{"compound": "Mg3Ga", "space_group": "P-6m2", "system": "(11-20) surface, 7.9 Å film", "method": "DFT-LDA", "remark": "doubtful: it includes the strain energy of another functional's geometry", "E_surf [J/m²]": 0.74}
{"compound": "ScCu₆Si₂", "space_group": "P4/mmm", "system": "neutral oxygen interstitial, 36-atom cell, from the pure elements", "method": "DFT (PBEsol)", "E_form [eV]": -1.56}
{"compound": "Hf2CoNi2Si4", "space_group": "P3m1", "system": "neutral Si interstitial, 36-atom cell, from the pure elements", "method": "r2SCAN meta-GGA", "E_form [eV]": -0.84}
{"compound": "Cd4Sn5GeO16", "space_group": "P-1", "system": "neutral O vacancy (site 5 of 8), 26-atom cell", "method": "DD-RSH-CAM+SOC", "calculated largest energy gap near the Fermi level [eV]": 2.799, "calculated energy separation between the highest filled and lowest empty states [eV]": 2.799}
{"compound": "V₃CoNi₂Si₃", "space_group": "P3m1", "system": "(112̄0) slab, 3.7 Å film", "method": "DFT (PBEsol)", "D(E) averaged from about 0.2 eV below to about 0.2 eV above EF [states/eV per atom]": 0.971, "spin polarization around the Fermi energy [%]": 13.50, "max. atomic spin moment ms [Bohr magnetons]": 1.288}
{"compound": "MnCo₂", "space_group": "Cmcm", "system": "(010) slab, 6.3 Å film", "method": "MACE-MPA-0 (machine-learned potential)", "E_surf [J/m²]": 2.23}
{"compound": "Zr₂Ti₂VN₅", "space_group": "I4mm", "system": "(110) slab, 8.7 Å film", "method": "HSE06 hybrid DFT", "calculated band gap [eV]": 0.00}
{"compound": "CaPd6Bi", "space_group": "P4/mmm", "system": "Sc substituting for Ca, 1 in 4", "method": "HSEsol", "D(E) averaged from about 0.4 eV below to about 0.4 eV above EF [states/eV per atom]": 0.267}
{"compound": "ordered Ba₀.₅Sr₀.₂₅Ca₀.₂₅", "space_group": "F4̄3m", "system": "neutral antisite barium on the strontium sublattice, 32-atom cell", "method": "r2SCAN meta-GGA", "D(E) averaged from about 0.4 eV below to about 0.4 eV above EF [states/eV per atom]": 1.398}
{"compound": "ordered Ga₂Se₁.₅Te₁.₅", "space_group": "Cm", "system": "(010) slab, 6.1 Å film", "method": "DFT (PBEsol)", "electron affinity χ [eV]": 4.19}
{"compound": "InGaNb2O8", "space_group": "P2", "method": "SevenNet-0 (machine-learned potential)", "ΔHf [eV per atom]": -2.23}
{"compound": "ordered In₀.₂₅Ga₀.₇₅P₀.₂₅As₀.₇₅", "space_group": "Pmm2", "system": "neutral gallium-site vacancy (next to 4 As), 32-atom cell, from the pure elements", "method": "HSE06 hybrid DFT", "remark": "doubtful: it includes the strain energy of another functional's geometry", "E_form [eV]": 4.30}
{"compound": "Al₃PSb₂", "space_group": "Pm", "system": "neutral oxygen interstitial, 48-atom cell, from the pure elements", "method": "DFT (PBEsol)", "E_form [eV]": -2.61}
{"compound": "MnFe₂MgN", "space_group": "P4/mmm", "method": "DFT (PBEsol)", "mean atomic volume [Å³/atom]": 10.6}
{"compound": "Ag2RhBr6", "space_group": "P-31m", "system": "neutral O interstitial, 27-atom cell, from the pure elements", "method": "SevenNet-l3i5 (machine-learned potential)", "remark": "doubtful: it includes the strain energy of another functional's geometry", "E_form [eV]": 0.96}
{"compound": "ordered Cd₀.₅Zn₀.₅Te", "space_group": "R3m", "system": "aluminum dopant on a zinc site, 1 in 7", "method": "r2SCAN meta-GGA", "cell parameter a [Å]": 4.497, "cell length c [Å]": 22.11, "average of the 4 shortest interatomic distances from the doping site [Å]": 2.700, "change in cell volume per atom [%]": 1.433}
{"compound": "ordered MgIn₄.₅Ga₀.₅", "space_group": "P4/mmm", "system": "zinc dopant on a magnesium site, 1 in 4", "method": "r2SCAN meta-GGA", "substitutional energy [eV]": 0.66}
{"compound": "SrAg2GaSn", "space_group": "Imm2", "system": "(010) surface, 6.7 Å film", "method": "r2SCAN meta-GGA", "workfunction [eV]": 3.79}
{"compound": "In5GaP6", "space_group": "C2", "system": "(100) surface, 18.5 Å film", "method": "HISS", "IP [eV]": 5.83}
{"compound": "BeZn₃Se₄", "space_group": "I4̄2m", "system": "(100) slab, 11.0 Å film", "method": "HSE06 hybrid DFT", "IP [eV]": 6.60}
{"compound": "CuHg2AlS4", "space_group": "I-4", "method": "PET-MAD-S 1.6 (machine-learned potential)", "ΔHf [eV per atom]": -0.61}
{"compound": "MnFe₃Co", "system": "(010) film, about 8 Å thick (on the ordered crystal's own axes), with Pd for the outermost Mn", "method": "HISS", "calculated band gap [eV]": 0.00}
{"compound": "ZnTiF6", "space_group": "P-31c", "system": "neutral Zn vacancy, 48-atom cell", "method": "r2SCAN meta-GGA", "calculated largest energy gap near the Fermi level [eV]": 4.932, "calculated energy separation between the highest filled and lowest empty states [eV]": 0.000}
{"compound": "IrAg2Zn5", "space_group": "C2/m", "system": "neutral N interstitial, 32-atom cell, from the pure elements", "method": "DFT (PBEsol)", "E_form [eV]": 1.90}